palladium fluoride (PdF5) (space group C2/c, no. 15) was studied in TM, where its DOS within ~0.4 eV of E_F equals 0.863 states/eV per atom.
Neutral interstitial H (H_i) in Y8GeAs3Te3 (space group R-3m, no. 166) (30-atom cell) was studied in MS1, where its DOS within ~0.4 eV of E_F equals 0.383 states/eV per atom.
An Al substitutional on Zn (AlZn) in magnesium cadmium zinc oxide (MgCd2Zn2O5) (space group I-4m2, no. 119) (1 in 10) was studied in MACE-MPA-0 (machine-learned potential), where its substitution energy E_sub equals -3.68 eV.
Within r2SCAN+rVV10, an isolated sheet of BaSbSe2F (space group P2_1/c, no. 14) (1 layer) (remark: doubtful: it includes the strain energy of another functional's geometry) is found to have an E_form of -1.91 eV per atom.
Within DFT-PBEsol, the (101) surface of Mg3Au2Zn (space group P4/mmm) (9.4 Å film) is found to have a WF of 3.99 eV.
Within DFT-PBEsol, a neutral B vacancy (site 3 of 3) in NbW2MoB4 (space group Amm2) (24-atom cell, from the pure elements) is found to have a ΔE_f of 1.36 eV.
The (11-20) face of Ti4BiN2S (space group P-6m2, no. 187) (8.0 Å film) was studied in DFT-HSE06, where its DOS within ~0.2 eV of E_F equals 0.394 states/eV per atom.
Within DFT (LDA), an isolated sheet of barium rhodium fluoride (BaRh2F12) (space group P-1, no. 2) (2 layers) is found to have a maximum local spin moment of 1.073 Bohr magnetons.